Computed values

When Li3Ni4ZnO8 (lithium nickel zinc oxide) in #166 is calculated with PBE+U, the cell volume per atom is 8.9 Å³/atom. When a 2D sheet of TiSn2Se6 (titanium tin selenide) (uniaxial strain ε_xx = -1.5%, x ∥ shortest lattice vector) is calculated with HSE06 (remark: doubtful: the result may owe much to the strain of another method's geometry), the E_vac − E_CBM is 5.70 eV.